First-principles data

Calculations on CaMgAgY in F-43m, No. 216 (+3.6% uniaxial strain along [110]) with PET-OMat-S (machine-learned potential) yield a V/N of 27 Å3/atom. With HSE06+D3(BJ), we obtain for ordered In0.75Ga0.25Se0.5S0.5 in R3m, No. 160 (at 6 GPa) (remark: without LO-TO splitting) a highest optical phonon frequency at Γ of 331 cm^-1. Calculations on Hf3C2N in I4/mmm with PET-OMAD-S (machine-learned potential) (remark: without LO-TO splitting) yield a highest optical phonon frequency at Γ of 624 cm^-1. Calculations on AgAlCl4 in I-4 with DFT-PBEsol yield a V/N of 28 Å3/atom. With optB88-vdW, we obtain for IrPdCuGa in F-43m, No. 216 (at 2.5 GPa) a near-Fermi-level density of states (DOS, window half-width ≈ 0.2 eV) of 0.364 states/eV per atom and an average v_F of 5.521 10⁵ m/s. Calculations on TaW2Mo in Immm, No. 71 (at 8 GPa) with HISS yield a calculated E_gap of 0.0 eV. With DFT (r2SCAN), we obtain for Na2CdSiS3Te in Cm, No. 8 a V/N of 25 Å3/atom. With rVV10, we obtain for BiPTe2IBr in Pm a calculated E_gap of 0.5 eV. With DFT (r2SCAN), we obtain for ordered Ga0.5Al0.5BN2 in Pm, No. 6 (+3% biaxial strain in the (010) plane, other dimensions held) a mean distance to the closest neighbouring atom of 1.697 Å, a shortest N–neighbor distance in the first coordination shell of 1.579 Å and a largest N–ligand distance in the first coordination shell of 1.701 Å. Calculations on In3AuBi4 in I-42m, No. 121 with vdW-DF yield a near-Fermi-level density of states (DOS, window half-width ≈ 0.2 eV) of 0.653 states/eV per atom. Calculations on TiMoSi3C5 in P3m1, No. 156 with DFT (r2SCAN) yield a V/N of 11 Å3/atom. With SG4, we obtain for MgCaZn3Te5 in Imm2, No. 44 a calculated direct gap E_g,dir of 1.365 eV.